Computed values

## CCHCHC(C)CCHO adsorbed on Ru(0001)
RPBE//rev-vdW-DF2 results
remark: the same calculation in rev-vdW-DF2 missed its lab check
formation energy referenced to gas-phase CH4, H2O and H2: 10.17 eV

## Li2IrIn (F-43m, cubic)
RPBE results
cell parameter a: 6.375 angstrom